Computed values

According to r2SCAN+rVV10, a (100)-oriented surface of NaNd5Se8 (I-4) has an E_surf of 0.94 J m-2.
At the r2SCAN, against HSE06's band edges level, Mn on Ti's site in Ruddlesden-Popper Sr2TiO4 (I4/mmm) shows an acceptor ionization energy of 3.02 eV.
At the r²SCAN level, HfTa2C3 (Immm) shows a ΔH_f of -0.85 eV/atom.
According to HSE, Ca2GaSbN4 (P2_1) (spin polarisation off) has a ΔH_f of -0.48 eV/atom.
At the a hydrogen-like model (on r2SCAN's band mass) level, Cl_i in PdSi64 (P-43m) (remark: a hydrogen-like estimate) shows a donor level below the CBM of 0.04 eV and a deepest defect level measured from the nearest band edge of 0.04 eV.
According to r2SCAN+rVV10, clinopyroxene CaMgSi2O6 has a magnetic moment per atom of 0.00 μ_B/atom.
According to r²SCAN, FeAlB (Cmcm) has a maximum local moment m_max of 1.54 Bohr magnetons, a μ_0M of 0.57 T, an absolute value of the spin polarization at E_F of 20 % and a magnetic energy difference ΔE = E_other − E_FM (lowest-energy other order) of 33 meV per magnetic atom.
At the r²SCAN level, interstitial H in HoNi2Al5 (Immm) (remark: 4f moments left out) shows an interstitial hydrogen binding energy of 0.00 eV, a ΔV_rel(H_i) of 2.0 Å^3 and a change in total magnetization of the cell upon insertion of one H atom of 0.00 Bohr magnetons.
According to r²SCAN, Fe2Co5Ge (Pbam) has a volume per atom of 11.4 Å3/atom.
At the r²SCAN level, CaPd3Ga2 (P6/mmm) shows a ΔH_f of -0.81 eV/atom.
According to the study of adsorption in HSE06 (starting from r2SCAN+rVV10's structures), a (001)-oriented surface of Cs3Ag2F6 (I4/mmm) has a CO adsorption energy (HSE06) of -0.05 eV.
At the r²SCAN level, Er3Cu3Sb4 (I-43d) shows a volume per atom of 21.4 Å3/atom.
At the r2SCAN+rVV10 level, Sr3Hg2Tl (Cmmm) shows a ΔH_f of -0.57 eV/atom.
At the r2SCAN+rVV10 level, Hg3CdSe4 (Pmn2_1) shows a bulk modulus B_0 of 52 GPa.
At the r²SCAN level, CeIn2Bi (P4/mmm) shows a crystal density of 8.63 g/cm^3, an atomisation energy per atom of 3.34 eV/atom and an electronic density of states at the Fermi level N(E_F) of 0.65 per eV per atom.
At the r2SCAN+rVV10 level, a (101)-oriented surface of Co2AuTe4 (C2/m) (spin polarisation off) shows a vacuum work function of 4.76 eV.